First-principles data

tetragonal YAgSb2 (yttrium silver antimonide) [#129] (r2SCAN structure) was studied in HSE06, where its ⟨vF⟩ equals 11.1 ×10⁵ m/s.
Within r²SCAN with spin–orbit coupling, Sc5Re2C7 [Cmmm] (r2SCAN structure, axes c < a < b) is found to have a ⟨vF⟩ of 4.92 ×10⁵ m/s.
Within HSE06, orthorhombic intermetallic YPdGa [#62] (r2SCAN structure, axes b < a < c) is found to have a ⟨vF⟩ of 5.33 ×10⁵ m/s.
tetragonal TlCu6S4 (thallium copper sulfide) [#139] (r2SCAN structure) was studied in LAK, where its ⟨vF⟩ equals 2.42 ×10⁵ m/s.